{"formula": "ScSeBr", "sg": "Cmcm", "xc": "HSE06+D3", "magnetic moment [μB per atom]": 0.00}
{"formula": "wurtzite lithium iodide", "xc": "r2SCAN", "magnetic moment [μB per atom]": 0.00}
{"formula": "Ho2AlSn2", "sg": "P4/mbm", "xc": "r2SCAN", "remark": "4f moments left out", "magnetic moment [μB per atom]": 0.00}
{"formula": "BaAl2Ge2", "sg": "I4/mmm", "xc": "r2SCAN+rVV10", "magnetic moment [μB per atom]": 0.00}
{"formula": "AgSb5Te4", "sg": "R-3m", "xc": "r2SCAN+rVV10", "magnetic moment [μB per atom]": 0.00}
{"formula": "BaMgS2", "sg": "Cmc21", "xc": "r2SCAN+rVV10", "magnetic moment [μB per atom]": 0.00}
{"formula": "CaMg2Ga2", "sg": "I4/mmm", "xc": "r2SCAN", "magnetic moment [μB per atom]": 0.00}
{"formula": "Ba2PdH4", "sg": "I4/mmm", "xc": "r2SCAN", "magnetic moment [μB per atom]": 0.00}
{"formula": "LiAlS4", "sg": "P21/c", "xc": "r2SCAN", "magnetic moment [μB per atom]": 0.00}
{"formula": "K2NaScF6", "sg": "I4/m", "xc": "r2SCAN", "magnetic moment [μB per atom]": 0.00}
{"formula": "BaRh2B2", "sg": "I4/mmm", "xc": "r2SCAN", "magnetic moment [μB per atom]": 0.00}
{"formula": "ordered Mg0.5Zn0.5Pt", "sg": "P4/mmm", "xc": "r2SCAN", "magnetic moment [μB per atom]": 0.00}
{"formula": "Li2PtNbO2", "sg": "P-6m2", "xc": "r2SCAN", "magnetic moment [μB per atom]": 0.00}
{"formula": "CoPtO2", "sg": "R-3m", "xc": "r2SCAN+U", "magnetic moment [μB per atom]": 0.00}
{"formula": "LaMgZn2", "sg": "P4/mmm", "xc": "r2SCAN", "magnetic moment [μB per atom]": 0.00}
{"formula": "Li7Mg4N5", "sg": "R-3m", "xc": "r2SCAN", "magnetic moment [μB per atom]": 0.00}
{"formula": "BiScWO6", "sg": "P3", "xc": "r2SCAN", "magnetic moment [μB per atom]": 0.00}
{"formula": "CaInCl3", "sg": "R-3", "xc": "r2SCAN+rVV10", "magnetic moment [μB per atom]": 0.00}
{"formula": "sodium hexafluoroarsenate(V)", "sg": "R-3", "xc": "PBE0", "magnetic moment [μB per atom]": 0.00}
{"formula": "LiCdGa", "sg": "P-6m2", "xc": "r2SCAN", "magnetic moment [μB per atom]": 0.00}
{"formula": "aluminum orthoarsenate", "sg": "I-4", "xc": "HSE06", "magnetic moment [μB per atom]": 0.00}
{"formula": "NaCeNi2P2", "sg": "P-3m1", "xc": "r2SCAN", "magnetic moment [μB per atom]": 0.00}
{"formula": "Na2Pb2O3", "sg": "R32", "xc": "r2SCAN", "magnetic moment [μB per atom]": 0.00}
{"formula": "AgHg2Te2I", "sg": "Imm2", "xc": "r2SCAN+rVV10", "magnetic moment [μB per atom]": 0.00}
{"formula": "HgZrV2O8", "sg": "I-4", "xc": "r2SCAN", "magnetic moment [μB per atom]": 0.00}
{"formula": "3R-silver aluminium oxide", "xc": "HSE06", "magnetic moment [μB per atom]": 0.00}
{"formula": "KNaBiSbSe4", "sg": "C2", "xc": "r2SCAN+rVV10", "magnetic moment [μB per atom]": 0.00}
{"formula": "Li4Ca3Si2N6", "sg": "C2/m", "xc": "r2SCAN", "magnetic moment [μB per atom]": 0.00}
{"formula": "1T-zirconium disulphide", "sg": "P-3m1", "xc": "r2SCAN+D4", "magnetic moment [μB per atom]": 0.00}
{"formula": "La2SnS5", "sg": "Pbam", "xc": "r2SCAN", "magnetic moment [μB per atom]": 0.00}
{"formula": "AgTa4S8", "sg": "Pm", "xc": "r2SCAN+rVV10", "magnetic moment [μB per atom]": 0.00}
{"formula": "CrSb2S4I", "sg": "C2/m", "xc": "r2SCAN+rVV10", "magnetic moment [μB per atom]": 0.00}